* Cd2Mn3O8 (space group C2/m): r2SCAN (on a learned potential's structures, which DFT didn't relax again where its forces were small, with any size correction from that potential's own relaxations) (remark: here with no correction for the supercell's size) diffusion barrier of oxygen vacancies along the easiest route 1.22 eV
* Cu₇LaO₁₂ (space group Im3̄, no. 204): HSE06 mean atomic volume 9.6 Å³ per atom
* MnTa (space group Pm3̄m, no. 221), (2 1 1) slab, spin-paired calculation: PBEsol work function 3.97 eV
* Co₅Fe₄Ge (space group C2/m, no. 12), (1 0 0) slab: r2SCAN surface energy 2.31 J m⁻²
* CdGaSbTe (space group R3m, no. 160): r2SCAN shear modulus 23 GPa, Young's modulus (Y) 59 GPa
* Ga₂Gd₃ (space group P4/mbm, no. 127): r2SCAN bulk modulus B 60 GPa
* Pb8Zr5Ti3O24 (space group Pm), interstitial H: the study of a defect in HSE06 (in r2SCAN's lattice) HSE06 defect acceptor level above the VBM 3.08 eV, HSE06-calculated depth ΔE of the deepest defect level from the closer of E_c and E_v 0.63 eV, HSE06 donor ionisation energy of interstitial hydrogen (level below E_C) 0.63 eV, formation energy of interstitial H⁺ at the valence band maximum (HSE06, relative to H₂ gas) -1.51 eV
* Ni6CuAl (space group Fm-3m): r2SCAN enthalpy of formation -0.16 eV per atom